Computed values

Formula  Symmetry  expt.  Theory  Remark  Magnetization M [μB per atom]
Ga8Se  I4/mmm  -  r2SCAN meta-GGA  -  0.00
BaSbF5  Pbcm  -  r²SCAN+rVV10  -  0.00
ordered ScTe0.5S0.5  R3m  -  r2SCAN meta-GGA  -  0.00
AgP3S6  P2/c  -  r2SCAN meta-GGA  -  0.00
Ta6W5Fe  Immm  -  r2SCAN meta-GGA  -  0.00
rock-salt lutetium mononitride  -  -  r2SCAN meta-GGA  -  0.00
ZrAl2Si  I-4m2  -  r2SCAN meta-GGA  -  0.00
YInS3  Pnma  -  r2SCAN meta-GGA  -  0.00
Cu2ZnSiTe3S  Cm  -  r²SCAN+rVV10  -  0.00
LiHgBr3  Pnma  -  r²SCAN+rVV10  -  0.00
MnV2O4  Fd-3m  saturation moment per atom = 0.3 μB (spinel)  r2SCAN meta-GGA  the magnetic order is undecided  0.43
BaO3  P-421m  -  r2SCAN meta-GGA  -  0.00
MnGe2Te4  R-3m  -  r2SCAN meta-GGA  -  0.00
MgPdAl  Imma  -  r²SCAN+rVV10  -  0.00
KCu2TaSe4  Ama2  -  r²SCAN+rVV10  -  0.00
silver sulphide  Cmcm  -  HSE06 hybrid DFT  -  0.00
Ti4NbIn3  P4/mmm  -  r2SCAN meta-GGA  -  0.00
BaPd2Bi  Pmmn  -  r2SCAN meta-GGA  -  0.00
NaNb5Se8  C2/m  -  r2SCAN meta-GGA  -  0.00
GdAuTe2  C2/m  -  r2SCAN meta-GGA  -  0.00
SrHg2Se2S  Cmc21  -  r²SCAN+rVV10  -  0.00
BaIn2Te4  Cccm  -  r2SCAN meta-GGA  -  0.00
HfTiN  P3m1  -  GGA-PBEsol  -  0.00
AlNbO4  Cm  -  r2SCAN meta-GGA  -  0.00
AgZn2InTe4  I-42m  -  r2SCAN meta-GGA  -  0.00
disodium chromate  Cmcm  -  r2SCAN meta-GGA  -  0.00
ScAu2  Imma  -  r2SCAN meta-GGA  -  0.00
Ag3Te2S  Cmcm  -  r²SCAN+rVV10  -  0.00
Nd2Pd3Pb5  Cmc21  -  r2SCAN meta-GGA  4f moments left out  0.00
Cd2O(OH)2  P-3m1  -  r²SCAN+D4  -  0.00
TbV4Fe8  I4/mmm  -  r2SCAN meta-GGA  4f moments left out  0.85
ThSi2-type BaGe2  I41/amd  -  r2SCAN meta-GGA  -  0.00